La1 Ni2 Pt3 (No. 65) by r²SCAN (remark: doubtful: it includes the strain energy of another functional's geometry) → formation enthalpy -0.67 eV/atom
Fe5 Ni1 (No. 166) by GGA-PBE → formation enthalpy 0.56 eV/atom